Task: estimate the rVV10 result for In₂PbF₄ (space group I4/mmm).
Answer: elastic constant C13 18.38 GPa, elastic constant C33 31.80 GPa, elastic constant C44 17.26 GPa and Voigt-Reuss-Hill Poisson ratio ν_VRH 0.279

Task: estimate the PBEsol+D3(BJ) result for the (100) surface plane of GaB₄As₅ (space group Imm2) (3.5-Å-thick slab) (remark: doubtful: it includes the strain energy of another functional's geometry).
Answer: surface energy per unit area 1.23 J/m^2

Q: What does HISS give for the (010) surface plane of Sr₂ScZrO₆ (space group P2₁/c) (8.7-Å-thick slab)?
A: The computed band gap is 0.00 eV.

Task: estimate the GGA-PBEsol result for NaSiGe5 (space group Cmc21).
Answer: volume per atom 21.3 Å³ per atom

Q: What does PET-OMAD-S (machine-learned potential) give for the (100) surface plane of Ba₃Sr₃Mg₂ (space group Immm) (8.9-Å-thick slab)?
A: The surface energy per unit area is 0.31 J/m^2.

Task: estimate the GGA-PBEsol result for the (100) surface plane of Zr₃FeCu (space group C2/m) (11.8-Å-thick slab).
Answer: work function Φ 3.00 eV

Task: estimate the DFT-LDA result for the (110) surface plane of HgZnS₂ (space group Pmn2₁) (10.6-Å-thick slab).
Answer: valence band maximum below the vacuum level 6.04 eV

Task: estimate the r²SCAN+rVV10 result for a substitutional tantalum impurity at the cobalt site in Heusler TiCo₂Al (on 1 of 16 sublattice sites) (remark: doubtful).
Answer: substitutional energy 2.67 eV

Q: What does N12 give for the (101) surface of Mg4Pt5Cu (space group P4/mmm) (11.6 Å film) (remark: doubtful)?
A: The density of states within about 0.2 eV of the Fermi energy is 0.333 states/eV per atom.

Task: estimate the HSE06+D3(BJ) result for a neutral missing hafnium atom (next to 6 Te) in Hf₂TaSe₃Te₃ (space group P3m1) (supercell of 36 atoms).
Answer: density of states within about 0.4 eV of the Fermi energy 0.367 states/eV per atom

Q: What does HSE give for neutral silicon on the carbon site in SnSi₄CGe₄ (space group I-4m2) (relative to the pure elements, supercell of 50 atoms) (remark: doubtful: it includes the strain energy of another functional's geometry)?
A: The ΔEf is -2.95 eV.

Q: What does GGA-PBEsol give for Ta₄Au (space group Fmmm)?
A: The density of states within about 0.2 eV of the Fermi energy is 0.972 states/eV per atom, the VRH shear modulus G is 49.56 GPa, the Young's modulus (Voigt–Reuss–Hill average) is 137.7 GPa, the Voigt-Reuss-Hill Poisson ratio ν_VRH is 0.389, the polycrystalline longitudinal sound velocity is 3.952 km/s and the speed of sound (shear waves, polycrystal) is 1.682 km/s.

Q: What does GGA-PBEsol give for P substituting for Se (6-fold site) in Ge2Se3 (space group R-3m) (1 in 21)?
A: The density of states within about 0.4 eV of the Fermi energy is 0.417 states/eV per atom.

Task: estimate the HSE result for the (110) surface plane of TiTa₄Nb₅ (space group P4/mmm) (9.3-Å-thick slab).
Answer: density of states within about 0.2 eV of the Fermi energy 1.050 states/eV per atom

Q: What does WC give for the (010) surface plane of Mn₂Fe₂Co (space group Fmmm) (7.9-Å-thick slab) (remark: doubtful: it includes the strain energy of another functional's geometry)?
A: The surface energy per unit area is 3.03 J/m^2.

Task: estimate the MS-B86bl result for the (110) surface of MoPt3 (space group Pmmm) (4.5 Å film).
Answer: density of states within about 0.2 eV of the Fermi energy 0.920 states/eV per atom